With r²SCAN+SOC, we obtain for famatinite Cu3SbS4 (I-42m) a D(E) averaged from about 0.2 eV below to about 0.2 eV above E_F of 0.146 states/eV per atom.